HSE06 hybrid DFT run on ZnSiO₃ (Pnc2, #30), (010) surface, t_film = 14.4 Å finished: VBM depth below vacuum = 7.8 eV
HSEsol run on Cs2KI3, (11-20) film, about 10 Å thick ({110} on the underlying cubic axes), with Na for the outermost Cs finished: VBM depth below vacuum = 6.1 eV
r2SCAN meta-GGA run on Zn₅STe₄ (Imm2, #44), (100) surface, t_film = 8.4 Å finished: VBM depth below vacuum = 5.6 eV
r2SCAN meta-GGA run on Ca2GeS4 (Fddd), (001) surface, 11.3 Å film finished: VBM depth below vacuum = 6.4 eV
r²SCAN+rVV10 run on MnV₂Br₆ (C2/m, #12), two-dimensional (2D) nanosheet, 2 layers thick (remark: not the ground state) finished: VBM depth below vacuum = 5.3 eV
DFT-LDA run on Bi₂ZnO₆ (P-31m, #162), (11-20) surface, t_film = 10.9 Å finished: VBM depth below vacuum = 8.0 eV
r2SCAN meta-GGA run on CoCuBaF₆ (C2, #5), (100) surface, t_film = 8.4 Å finished: VBM depth below vacuum = 5.9 eV
GGA-PBEsol run on Li3SbO4 (P2/c), (110) surface, 7.6 Å film finished: VBM depth below vacuum = 4.6 eV
rev-vdW-DF2 run on PdTeI₂ (P2₁/m, #11), two-dimensional (2D) nanosheet, 1-layer slab finished: VBM depth below vacuum = 5.9 eV
r2SCAN meta-GGA run on GaRbPH (P3m1, #156), (11-20) surface, t_film = 5.9 Å finished: VBM depth below vacuum = 3.7 eV
GGA-PBEsol run on NbRb₂O₃F, (100) thin film, approx. thickness 10 Å, Cs instead of the outermost Rb finished: VBM depth below vacuum = 3.7 eV
r2SCAN meta-GGA run on MoCuO₄-III, (100) surface, t_film = 9.3 Å (remark: not the ground state) finished: VBM depth below vacuum = 5.3 eV